First-principles data

crystal & case & method & remark & result \\
\hline
gas-phase addition of CH$_3$OH to MoO$_2$F$_2$ to form Mo(OHCH$_2$O)(OH)F$_2$ & - & ωB97M-V on a saddle from the learned potential OrbMol-v2 & not checked against measurements; DFT didn't confirm this saddle & transition-state electronic energy relative to the separated reactants (singlet path) 275.9 kJ/mol \\
the gas-phase insertion Al(CH3)2Cl + SiF2 → Al(SiClF2)(CH3)2 & - & r²SCAN-D4 on a saddle from the learned potential OrbMol-v2 & not checked against measurements; DFT didn't confirm this saddle & transition-state electronic energy relative to the separated reactants (singlet path, step 2 of 2) -81.6 kJ/mol \\
the gas-phase abstraction SiH3CH3 + OH → SiH2CH3 + H2O & - & r²SCAN-D4 on a saddle from the learned potential OrbMol-v2 & not checked against measurements; DFT didn't confirm this saddle & transition-state electronic energy relative to the separated reactants (doublet path) -17.4 kJ/mol \\
gas-phase reaction of Ir(CH$_2$CHCH$_2$)(CO)$_2$ with H$_2$ giving the oxidative-addition product IrH$_2$(CH$_2$CHCH$_2$)(CO)$_2$ & - & ωB97M-V on a saddle from the learned potential OrbMol-v2 & not checked against measurements; DFT didn't confirm this saddle & transition-state electronic energy relative to the separated reactants (singlet path, step 2 of 2) 12.0 kJ/mol \\
gas-phase oxidative addition Ru(C2H5)Cp(CO) + H2 → RuH2(C2H5)Cp(CO) & - & PBE0-D3(BJ) on a saddle from the learned potential OrbMol-v2 & not checked against measurements; DFT didn't confirm this saddle & transition-state electronic energy relative to the separated reactants (singlet path, step 2 of 2) -54.3 kJ/mol \\
the gas-phase addition OsO4 + BH3 → OsH(O)3(BH2O) & - & PW6B95-D3(BJ) on a saddle from the learned potential OrbMol-v2 & not checked against measurements; DFT didn't confirm this saddle & transition-state electronic energy relative to the separated reactants (singlet path, step 1 of 2) -2.6 kJ/mol \\
the gas-phase abstraction Nb(CH3)3Cl2 + SiH3 → Nb(CH3)3Cl + SiH3Cl & - & PW6B95-D3(BJ) on a saddle from the learned potential OrbMol-v2 & not checked against measurements; DFT didn't confirm this saddle & transition-state electronic energy relative to the separated reactants (doublet path) -66.3 kJ/mol \\
silyl-transfer reaction Ir(CH$_2$CHCH$_2$)(CO)$_3$ + Si$_2$H$_6$ → Ir(SiH$_3$)(CO)$_3$ + SiH$_3$CH$_2$CHCH$_2$ in the gas phase & - & PBE0-D3(BJ) on a saddle from the learned potential OrbMol-v2 & not checked against measurements; DFT didn't confirm this saddle & transition-state electronic energy relative to the separated reactants (singlet path, step 1 of 2) 69.7 kJ/mol \\
the gas-phase addition WO2Cl2 + BCl3 → WO(BCl2O)Cl3 & - & r²SCAN-D4 on a saddle from the learned potential OrbMol-v2 & not checked against measurements; DFT didn't confirm this saddle & transition-state electronic energy relative to the separated reactants (singlet path) -6.2 kJ/mol \\
the gas-phase ligand exchange RhH(CO)4 + Al(CH3)3 → Rh(CH3)(CO)4 + AlH(CH3)2 & - & PW6B95-D3(BJ) on a saddle from the learned potential OrbMol-v2 & not checked against measurements; DFT didn't confirm this saddle & transition-state electronic energy relative to the separated reactants (singlet path) 151.7 kJ/mol \\
gas-phase reaction of CuCl with SiH$_4$ giving the oxidative-addition product CuH(SiH$_3$)Cl & - & PW6B95-D3(BJ) on a saddle from the learned potential OrbMol-v2 & not checked against measurements; DFT didn't confirm this saddle & transition-state electronic energy relative to the separated reactants (triplet path) 316.1 kJ/mol \\
gas-phase reaction TiCl$_4$ + HCOOH → Ti(HCOO)Cl$_3$ + HCl & - & PBE0-D3(BJ) on a saddle from the learned potential OrbMol-v2 & not checked against measurements; DFT didn't confirm this saddle & transition-state electronic energy relative to the separated reactants (singlet path) 15.2 kJ/mol \\
gas-phase oxidative addition Ir(EtCp) + H2 → IrH2(EtCp) & - & ωB97M-V on a saddle from the learned potential OrbMol-v2 & not checked against measurements; DFT didn't confirm this saddle; strong spin-orbit coupling is left out & transition-state electronic energy relative to the separated reactants (triplet path) -1.6 kJ/mol \\
formation of Ru(NH$_2$)$_2$(tmm)(CO)$_2$ from Ru(tmm)(CO)$_2$ and N$_2$H$_4$ via gas-phase oxidative addition & tmm: trimethylenemethane & r²SCAN-D4 on a saddle from the learned potential OrbMol-v2 & not checked against measurements; DFT didn't confirm this saddle & transition-state electronic energy relative to the separated reactants (triplet path) 162.6 kJ/mol \\
ligand redistribution In(CH$_3$)$_3$(g) + Zn(C$_2$H$_5$)$_2$(g) → In(C$_2$H$_5$)(CH$_3$)$_2$(g) + Zn(C$_2$H$_5$)(CH$_3$)(g) & - & PW6B95-D3(BJ) on a saddle from the learned potential OrbMol-v2 & not checked against measurements; DFT didn't confirm this saddle & transition-state electronic energy relative to the separated reactants (singlet path) -21.0 kJ/mol \\
the gas-phase ligand exchange RhF6 + SiH2Cl2 → RhClF5 + SiH2ClF & - & ωB97M-V on a saddle from the learned potential OrbMol-v2 & not checked against measurements; DFT didn't confirm this saddle & transition-state electronic energy relative to the separated reactants (quartet path) -34.2 kJ/mol \\
ligand redistribution MoI$_4$(g) + Al(CH$_3$)$_3$(g) → Mo(CH$_3$)I$_3$(g) + Al(CH$_3$)$_2$I(g) & - & r²SCAN-D4 on a saddle from the learned potential OrbMol-v2 & not checked against measurements; DFT didn't confirm this saddle & transition-state electronic energy relative to the separated reactants (triplet path) -25.5 kJ/mol \\
the gas-phase ligand exchange Cu(P(CH3)3)Cp + AlH3 → CuH(P(CH3)3) + AlH2Cp & - & PW6B95-D3(BJ) on a saddle from the learned potential OrbMol-v2 & not checked against measurements; DFT didn't confirm this saddle & transition-state electronic energy relative to the separated reactants (singlet path, step 1 of 2) -76.5 kJ/mol \\
RuOF4 + AlCl3 → RuOClF3 + AlCl2F (gas-phase ligand exchange) & - & PBE0-D3(BJ) on a saddle from the learned potential OrbMol-v2 & not checked against measurements; DFT didn't confirm this saddle & transition-state electronic energy relative to the separated reactants (singlet path, step 1 of 2) -67.1 kJ/mol \\
gas-phase reaction Si(CH3)3(N(CH3)2) + HOSiH2OSiH2OH → Si(CH3)3(OSiH2OSiH2OH) + HN(CH3)2 & path: proton relay through the neighboring OH; second reactant: a molecular model of a pair of neighbouring silanols; surface modeled: silica & PW6B95-D3(BJ) on a saddle from the learned potential OrbMol-v2 & not checked against measurements; DFT didn't confirm this saddle; the direct proton transfer may be lower & transition-state electronic energy relative to the separated reactants (singlet path) 21.4 kJ/mol \\
gas-phase protolysis Ru(C2H5)Cp(CO)2 + HCOOH → Ru(HCOO)Cp(CO)2 + C2H6 & - & PW6B95-D3(BJ) on a saddle from the learned potential OrbMol-v2 & not checked against measurements; DFT didn't confirm this saddle & transition-state electronic energy relative to the separated reactants (singlet path, step 2 of 2) 95.6 kJ/mol \\
formation of RhH2Cl(PF3) from RhCl(PF3) and H2 by gas-phase oxidative addition & - & ωB97M-V on a saddle from the learned potential OrbMol-v2 & not checked against measurements; DFT didn't confirm this saddle & transition-state electronic energy relative to the separated reactants (singlet path, step 2 of 2) -84.2 kJ/mol \\
homogeneous gas reaction ZrF$_4$ + SiCl$_2$ → Zr(SiCl$_2$F)F$_3$ (bond insertion) & - & PBE0-D3(BJ) on a saddle from the learned potential OrbMol-v2 & not checked against measurements; DFT didn't confirm this saddle & transition-state electronic energy relative to the separated reactants (singlet path, step 2 of 2) -53.3 kJ/mol \\
the gas-phase ligand exchange MoO2I2 + BH3 → MoH(O)2I + BH2I & - & PBE0-D3(BJ) on a saddle from the learned potential OrbMol-v2 & not checked against measurements; DFT didn't confirm this saddle & transition-state electronic energy relative to the separated reactants (singlet path, step 2 of 2) -33.2 kJ/mol \\